First-principles data

the aqueous cleavage of the Si-Ge bond of SiH-Ge at a corner of a ten-atom cage cut from silicon and capped with H, as on a (111) face, with Si elsewhere (a cluster model of SiGe) by HF (3 further explicit waters, etchant at 1 mol/L, associative path) was studied in ωB97M-V/SMD//B3LYP-D4 (remark: this method missed its lab check; no saddle was found, so a constrained structure stands in for it), where its relative electronic energy of TS2 (Si-Ge scission, separated reactants as zero) equals 59.7 kJ mol⁻¹.
Within ωB97M-V/SMD//B3LYP-D4, aqueous Sc-N scission with HF₂⁻ as the etching species (Sc(OH)₂(H₂O)-NHSc(OH)₂(H₂O) cluster for ScN) (3 further explicit waters, etchant at 1 mol/L, a path on which the metal first binds the new group) (remark: this method missed its lab check; includes the metal's uptake of water; the metal may hold too few waters; forms with a further bridge, which can be much lower, were left out) is found to have an electronic energy of the second transition state relative to the separated reactants (Sc-F forms and Sc-O breaks) of -172.9 kJ/mol.
Al–Sb bond cleavage in Al(OH)₂(H₂O)-SbH₂ (a cluster model of AlSb) by H₃PO₄ in aqueous solution (3 further explicit waters, etchant at 1 mol/L, a path on which the metal first binds the new group) was studied in ωB97M-V/SMD//B3LYP-D4 (remark: this method missed its lab check; includes the metal's uptake of water; the metal may hold too few waters), where its relative electronic energy of TS2 (Al-Sb scission, separated reactants as zero) equals -96.9 kJ mol⁻¹, its electronic energy of the second intermediate relative to the separated reactants (with the bond broken and a new group other than water on the metal) equals -140.8 kJ/mol and its electronic energy of the third saddle point (H transfer) relative to the separated-reactant limit equals -117.1 kJ mol⁻¹.
aqueous-phase Si–Cl cleavage through HF attack on a Si(SiH₃)₃–Cl cluster representing silicon after halogen etching (1 further explicit water, etchant at 1 mol/L, associative path) was studied in ωB97M-V/SMD//B3LYP-D4 (remark: this method missed its lab check; no saddle was found, so a constrained structure stands in for it), where its relative electronic energy of TS2 (Si-Cl scission, separated reactants as zero) equals -16.2 kJ mol⁻¹.
the aqueous cleavage of the Si-Ge bond of SiH3-GeH3 (a cluster model of SiGe) by NH2O⁻ (3 further explicit waters, etchant at 1 mol/L, associative path) was studied in ωB97M-V/SMD//B3LYP-D4 (remark: this method missed its lab check; no saddle was found, so a constrained structure stands in for it), where its relative electronic energy of TS2 (Si-Ge scission, separated reactants as zero) equals -38.0 kJ mol⁻¹.
Within ωB97M-V/SMD//B3LYP-D4, Si–H oxidation in Si(SiH₃)₃–H (Si model cluster) by HO₂⁻(aq) (1 further explicit water, etchant at 1 mol/L, multistep oxidation) (remark: this method missed its lab check; probably too high, as this functional overestimates saddles with a long O-O bond; with so few waters the separated reactants lie too high, so the etchant seems too reactive) is found to have an Eel(TS2) − Eel(separated reactants) for H-O bond formation and Si-H and O-O bond cleavage of 41.0 kJ mol⁻¹.
aqueous Si–H oxidation of SiH(OH)₂-H with HO₂⁻ as the oxidizing agent (3 further explicit waters, etchant at 1 mol/L, multistep oxidation) was studied in ωB97M-V/SMD//B3LYP-D4 (remark: this method missed its lab check; probably too high, as this functional overestimates saddles with a long O-O bond), where its ΔE(TS2) relative to separated reactants, H-O formation with Si-H and O-O cleavage and H transfer equals -5.5 kJ mol⁻¹.